Calculated properties

[RPBE + a Boltzmann size-effect model] cubic Laves phase Al2La, orientation-averaged, single crystal, diffuse surface scattering (p = 0) (remark: not checked against measurements; its bulk resistivity comes from a calculation that missed its lab check): 295 K resistivity of a 5 nm-thick film = 73.1 μΩ cm, 295 K resistivity of a 10 nm-thick film = 64.5 μΩ cm, 295 K resistivity of a 20 nm-thick film = 60.3 μΩ cm, 295 K resistivity of a 50 nm-thick film = 58.0 μΩ cm
[r2SCAN + a Boltzmann size-effect model] epsilon-Cu3Sn (Pmmn, No. 59), (110) top surface, in-plane current perpendicular to [001], single crystal, fully diffuse surfaces, setting with a < b (remark: not checked against measurements; its bulk resistivity comes from a calculation that missed its lab check): 295 K resistivity of a 5 nm-thick film = 16.6 μΩ cm, 295 K resistivity of a 10 nm-thick film = 11.4 μΩ cm, 295 K resistivity of a 20 nm-thick film = 8.57 μΩ cm